The band of the bend of CH bonded to two C and Ru (the 4th highest in wavenumber of 4 such; 5 modes per cell) at the reacting site after the step N-H* + RuCp2 → N-Ru(C5H5)* + CpH on β-Si₃N₄(0001) functionalized with NH₂ at 6.0/nm² and NH at 6.0/nm² (1.5 nm² cell) was studied in GGA-PBEsol (remark: such values missed their lab check in r2SCAN+rVV10; the product may have lower forms), where its ω_harm (intensity-weighted mean) equals 827 cm-1. the reaction Co(acac)2* + H* → Co(acac)* + Hacac* on Si-terminated CoSi2(111) precovered with 8.1 H per nm² (1.49 nm² cell, Hacac: acetylacetone (enol), acac: acetylacetonate) was studied in rev-vdW-DF2 (remark: this method missed its lab check on clean surfaces' barriers; the layer has a lower arrangement that the search missed; the barrier may be too high, as the path starts above the reactants' lowest state; DFT didn't follow the whole path; the clean surface's cell may differ in width; the clean surface's value is doubtful), where its coverage-induced shift of the transition-state energy from its clean-surface value, both relative to the gas phase equals 0.00 eV. As on the Sn site in tetragonal SnZn₂O₄ in P4₁22, tetragonal (in the growth that favours it most, with chemical potentials relative to the elements of -1.03 eV for As and -2.42 eV for Sn) was studied in r²SCAN with HSE06 band edges (remark: not checked against measurements), where its E_f(q = +1, EF = E_VBM) equals -2.12 eV, its E_f(q = -1, EF = E_VBM) equals 4.42 eV and its formation energy ΔEf with the Fermi level at the center of the bandgap equals -0.48 eV. the reaction Rh(acac)(CO)2* → Rh(CO)2* + acac* on Rh(111) precovered with 11.4 Al per nm² (1.57 nm² cell, acac: acetylacetonate) was studied in harmonic transition-state theory on RPBE//rev-vdW-DF2 (remark: the layer has a lower arrangement that the search missed; the barrier may be far too high, as the path may not begin at the reactant's lowest pose; the surface itself rearranges; the layer rearranges into a higher form than its reference, and a lower one may exist; the search may have missed a lower arrangement of the layer; may be too fast, as any rise to the separated fragments isn't counted), where its log10 γ at 300 °C, γ = reaction probability per gas-surface collision equals 0.0. The band of the antisymmetric C-H stretch of CH3 bonded to C (one mode per cell) at the reacting site before the step Et* → CH2=CH2* + H* (earlier: Et is adsorbed alone) on adsorbate-free Mo(110) (1.1 nm² cell) was studied in r²SCAN+rVV10, where its average bond length for the stretching mode equals 1.092 Å and its longitudinal Cartesian force constant between the bonded atoms equals 30.5 eV/Å². Within r²SCAN+rVV10, monoclinic (P21/c) ZrO2 with La on 9.38% of the cation sites and V on 9.38% of the cation sites (stress-free, one quasi-random Zr26La3V3O64 cell) is found to have a mean static relative permittivity at constant strain of 25.5, a lowest eigenvalue of the clamped static dielectric tensor of 20.2, an intermediate principal component of the static permittivity tensor (clamped) of 26.8 and a highest principal component of the static clamped-strain permittivity of 29.6. Within optB88-vdW//rev-vdW-DF2, CCH₂CHCCCHCHC(ads) → CCH₂CHCC(ads) + CHCHC(ads) on Ir(100) (remark: the same calculation in rev-vdW-DF2 missed its lab check) is found to have an intrinsic activation energy of the surface step, from the adsorbed reactant of 1.69 eV. Within HISS, the complex formed by a missing Zr atom and a missing O atom in ZrHfO₄ in Pc, monoclinic (on the O site with 2 Hf + 1 Zr neighbours at a mean 2.11 Å, net spin 0 μB at charge +2 and 1 μB at charge +1, in a metastable form at charge +2) (remark: a lower electronic state was found; such values missed their lab check) is found to have a vertical photoluminescence energy for electron capture at charge +2 of 4.10 eV. Within ωB97M-V/SMD//B3LYP-D4, Si–Si bond oxidation in Si(SiH₃)(OH)₂-SiH₃ (Si cluster model) by aqueous HO₂⁻ (2 further explicit waters, etchant at 1 mol/L, multistep oxidation) (remark: this method missed its lab check) is found to have a largest free energy barrier at 25 °C measured from the reactants or any preceding minimum of 17.9 kJ mol⁻¹ and a log10 of the Eyring rate constant per bond (s⁻¹) at 25 °C and 1 M etchant of 9.7. Sn on the Al site in AlAs (in its lowest form at each charge) was studied in DD-r²SCAN (remark: not checked against measurements), where its principal value of the isotropic elastic dipole tensor, P, for q = +1 and EF = E_VBM (positive = expansive) equals 4.6 eV. Within PBEsol on HSE06 geometries, an N dangling bond (backed by two Si) with added H (charge +1; spin moment 1 μB; 6.4 Å into the amorphous Si3N4 from the interface; nearest its centre are H at 0.5 Å, N at 0.5 Å and Si at 2.0 Å) in a stack of SiO₂/Si₃N₄ (remark: atoms' shifts narrowly missed their lab check; one small model of the interface) is found to have a defect-induced initial-state N 1s core-level shift for one atom 3.5 Å from the defect center of 0.59 eV, a defect-induced initial-state Si 2p core-level shift for one atom 3.6 Å from the defect center of 0.32 eV, a defect-induced initial-state Si 2p core-level shift for one atom 3.7 Å from the defect center of 0.36 eV and a defect-induced initial-state N 1s core-level shift for one atom 3.8 Å from the defect center of 0.35 eV. The complex formed by antisite Si on the C sublattice and Mg on the Si site in 4H-SiC (on the hexagonal site of Si and the quasi-cubic site of C, net spin 1 μB at charge +1 and 0 μB at charge 0, in a metastable form at charge 0) was studied in DD-r²SCAN (remark: it has rearranged away from the named sites; one charge is never the lowest (negative U)), where its mass-weighted structural difference ΔQ = (Σ mi ΔR_i²)^½ between charge states +1 and 0 equals 3.19 amu^½ Å and its maximum atomic displacement between charge states +1 and 0 equals 0.44 Å. Within PBE0-D3(BJ) on r²SCAN+rVV10 geometries, the reaction Si-C + H2 → Si-H + H-C of one molecule with one Si-C bond in amorphous SiCN:H dielectric whose H atomic fraction is 21% (represented by Si₄₆N₃₂C₂₆H₂₈) (at one 1.9 Å bond picked as typical, with the attacked Si bonded to 3 N and 1 C, and the leaving C to 1 H and 3 Si at angles of 87°, 123° and 136° to the bond) (remark: barely checked against measurements; the glass is a bond-switching model; other bonds change too; this glass's gap and easiest reactions may be those of defects; probably about 0.2 eV too low, to judge by coupled cluster on molecules) is found to have an energy of the activated complex relative to the free gas and the bare glass of 2.88 eV and an E_act with respect to the molecule's most favorable state next to the bond of 2.82 eV. An O atom (of a hydroxyl; neighbours In at 2.20 Å (which has 6 O), In at 2.20 Å (7 O), In at 2.48 Å (6 O); H at 0.989 Å; 0.99 Å from the defect) at interstitial H (charge +1; as a hydroxyl; nearest metals In at 2.5 Å, In at 2.6 Å, Ga at 2.6 Å, In at 3.0 Å and In at 3.3 Å) in amorphous In-Ga oxide (In:Ga = 2:1) (1 eV broadening, energy scale calibrated to ZnO's measured peak) was studied in r²SCAN with half a core hole (remark: not checked against measurements; a learned potential made the glass), where its X-ray absorption cross-section σ at O K-edge peak 1 of 2 equals 0.91 Mb and its X-ray absorption cross-section σ at the 2nd of 2 O K-edge peaks equals 1.43 Mb. the gas-phase reaction of (η5-C5H5)In with CH₃OH to form In(CH₃O) and C5H6 was studied in transition-state theory with Eckart tunneling on PBE0-D3(BJ)//ωB97X-D3(BJ) (remark: the same calculation in ωB97M-V missed its lab check on rates), where its log10 k_HPL at 100 °C (k in cm³/molecule/s) equals -20.6, its log10 k_HPL at 200 °C (k in cm³/molecule/s) equals -19.1, its log10 k_HPL at 300 °C (k in cm³/molecule/s) equals -18.1 and its log10 k_HPL at 400 °C (k in cm³/molecule/s) equals -17.4. A Ga atom (bonded to 4 O at 1.83 to 1.86 Å) in amorphous In-Ga oxide (In:Ga = 1:5) (defect-free, quenched sample 5) was studied in r²SCAN with semicore states (remark: such values missed their lab check; a learned potential made the glass), where its ⁷¹Ga NMR quadrupolar coupling parameter C_Q equals 12.3 MHz.